{"compound": "SiOCH, modeled as methylated amorphous SiO2 with 2.8 Si-CH3 and 1.4 OH per nm²", "system": "reaction O-H* + SiMe(NMe2)3 → O-SiMe(NMe2)2* + HNMe2 (SiMe(NMe2)3 = tris(dimethylamino)(methyl)silane), surface cell area 1.45 nm²", "method": "optB88-vdW//r2SCAN+rVV10", "remark": "r2SCAN+rVV10 missed its lab check on barriers; one patch of a glass that a learned potential made; the slab may have a lower form", "activation barrier from the adsorbed state [eV]": 0.53, "apparent activation energy relative to the separated reactants [eV]": -0.55}
{"compound": "zinc-blende indium phosphide", "space_group": "F-43m, cubic", "system": "silver-for-indium substitution, atoms exchanged with reservoirs of the pure elements", "method": "hybrid DFT (HSE06)", "remark": "not checked against measurements", "energy of defect formation with the Fermi level at the gap centre [eV]": 2.50, "q minimizing the formation energy E_f(q) at EF = Eg/2 above the VBM [e]": -1, "E_form at the VBM (q = 0) [eV]": 2.89, "E_form at the VBM (q = -1) [eV]": 3.21, "E_form at the VBM (q = -2) [eV]": 3.95}
{"compound": "self-supporting (100)-cut sheet of tetragonal anatase (I41/amd) TiO2 made up of 8 layers of cations", "system": "2×1 slab model with a 72 Å² cross section, 4 H2O added to each of its two faces", "method": "r2SCAN+rVV10", "remark": "not checked against measurements", "mean cation Bader charge QB in cation layer 1 from the surface, averaged over the upper and lower faces [e]": 2.35, "mean cation Bader charge QB in cation layer 2 from the surface, averaged over the upper and lower faces [e]": 2.35, "mean cation Bader charge QB in cation layer 3 from the surface, averaged over the upper and lower faces [e]": 2.36, "mean cation Bader charge QB in cation layer 4 from the surface, averaged over the upper and lower faces [e]": 2.36}
{"compound": "AgCl3Cs", "space_group": "I4/mmm, tetragonal", "system": "r²SCAN geometry", "method": "LAK", "remark": "without dispersion, so weakly bound layers or chains may lie too far apart", "(ρ₀λ)_a, constant mean free path [×10⁻¹⁶ Ω m²]": 53.4, "product of bulk resistivity and electron mean free path for current along c, with constant mean free path [×10⁻¹⁶ Ω m²]": 137, "resistivity-mean free path product ρλ in the constant-λ approximation (from the orientationally averaged conductivity) [×10⁻¹⁶ Ω m²]": 67.1}
{"compound": "W(110) (clean surface)", "system": "NH3 adsorbed on a full inhibitor layer of bis(dimethylamino)dimethylsilane (bound by SiMe2(NMe2)2 → SiC4H12N* + C2H6N*; 1.3 per nm²), surface cell area 1.48 nm²", "method": "r2SCAN+rVV10", "minimum interatomic distance between N of the adsorbed molecule and W of the substrate surface [angstrom]": 2.25, "sum of the Bader net atomic charges over the adsorbed molecule [e]": 0.05}
{"compound": "amorphous In-Ga oxide (In:Ga = 1:1)", "system": "Ga atom (neighbours O at 1.84, 1.88, 1.90 and 2.08 Å; nearest metal Ga at 2.85 Å; 2.0 Å from the defect) at an O vacancy (charge +1; the missing O was bonded to 1 In and 2 Ga; nearest metals Ga at 1.7 Å, Ga at 2.0 Å, In at 2.3 Å, In at 3.5 Å and In at 3.5 Å)", "method": "LAK on r2SCAN geometries", "remark": "not checked against measurements; a learned potential made the glass; the isotropic part lacks core polarization; this form is never the stable one in HSE06", "A_iso(⁶⁹Ga) [MHz]": 765, "⁶⁹Ga hyperfine tensor eigenvalue closest to zero [MHz]": 727, "⁶⁹Ga hyperfine coupling Ayy (intermediate-magnitude principal value) [MHz]": 729, "⁶⁹Ga hyperfine coupling Azz (largest-magnitude principal value) [MHz]": 839}
{"compound": "Al", "space_group": "Fm-3m", "system": "Mo on Al's site at the 1/2⟨110⟩ edge dislocation, Burgers vector 1/2⟨110⟩, line along ⟨112⟩, glide plane (111), one defect per 9.8 Å of line", "method": "DFT (PBEsol)", "remark": "the same calculation in r2SCAN missed its lab check; only the best place tried, as it's hardly bound or is repelled", "defect–dislocation interaction energy, with attraction counted as positive [eV]": -0.03}
{"compound": "AlBrCl3 adsorbed on Al/Sc-terminated Al3Sc(111)", "method": "optB88-vdW//rev-vdW-DF2", "remark": "the same calculation in rev-vdW-DF2 missed its lab check", "formation energy taking Al(s), HBr(g), HCl(g) and H2(g) as the reference states [eV]": -6.44}
{"compound": "the gas-phase dissociative electron attachment e⁻ + ZrMeF3 → ZrF3⁻ + CH3", "method": "PBE0-D3(BJ)//ωB97X-D3(BJ)", "remark": "not checked against measurements", "reaction threshold energy from thermochemistry at 0 K [eV]": 2.19}
{"compound": "H at an interstitial site in amorphous In-Ga-Zn oxide (In:Ga:Zn = 4:1:1 at. ratio)", "system": "average over samples", "method": "HISS", "remark": "a learned potential made the glass; not checked against measurements; some of its traps are shallow in r2SCAN, and may ionise in a larger cell", "+1/-1 transition level depth below the conduction band edge, from the global-minimum site of each charge state [eV]": -0.53}
{"compound": "the gas-phase ion-pair formation e⁻ + BrCN → CN⁻ + Br⁺ + e⁻", "system": "parent molecule: cyanogen bromide", "method": "PBE0-D3(BJ)//ωB97X-D3(BJ)", "remark": "not checked against measurements", "reaction threshold energy from thermochemistry at 0 K [eV]": 11.83}
{"compound": "CuAu-ordered GaAlAs2", "space_group": "P-4m2", "system": "C on Ga's site, an ordered alloy", "method": "DD-RSH-CAM", "remark": "this method missed its lab check", "maximum stable charge state, q_max [e]": 1, "lowest stable net charge [e]": -1}
{"compound": "(0001)-oriented wurtzite-type Al0.67Sc0.33N between Re(0001) electrodes at zero bias", "system": "monodomain film with 8 cation planes and abrupt contacts, chemically ordered with the minority cation in zigzag chains, lattice mismatch taken up by straining the hcp Re", "method": "PBEsol on r2SCAN+rVV10 geometries", "remark": "not checked against measurements", "internal electric field along the film normal (positive along the polarization) [MV/cm]": 0.7}
{"compound": "amorphous InGaZnO4", "system": "O atom (bonded to 3 Ga and 1 Zn; 3.23 Å from the defect) at interstitial H (charge -1; as a hydroxyl; nearest metals Ga at 2.5 Å, Zn at 2.7 Å, In at 3.0 Å, In at 3.2 Å and Zn at 3.6 Å)", "method": "DFT (r2SCAN)", "remark": "such values missed their lab check; a learned potential made the glass; metals trap two of the electrons, and in HSE06 such forms are almost never as stable as charge +1; includes a lasting rearrangement of the glass", "¹⁷O NMR quadrupolar coupling parameter C_Q [MHz]": 2.27, "EFG asymmetry parameter η": 0.89}
{"compound": "In-Zn-O in the amorphous phase (In:Zn at. ratio 1:1)", "system": "O atom (bonded to 1 In and 3 Zn; 3.01 Å from the defect) at interstitial H (charge -1; as H on metal; nearest metals Zn at 1.7 Å, Zn at 1.8 Å, In at 2.2 Å, Zn at 3.3 Å and Zn at 3.3 Å)", "method": "DFT (r2SCAN)", "remark": "such values missed their lab check; a learned potential made the glass; usually not the lowest form at this charge; includes a lasting rearrangement of the glass", "¹⁷O NMR quadrupolar coupling parameter C_Q [MHz]": 1.55, "EFG asymmetry parameter η": 0.64}
{"compound": "V_O–N complex near the a-Al2O3/a-InGaZnO4 interface", "system": "2.4 Å deep in a-InGaZnO4, measured from interface 1", "method": "TASK", "remark": "one site in one model; a nearby site is lower; a lower state of another sort isn't counted; includes a wider rearrangement of the stack; its depth differs with its charge; the same calculation in HSE06 missed its lab check", "defect level (+3/+2) above EV of a-InGaZnO4 [eV]": 1.36}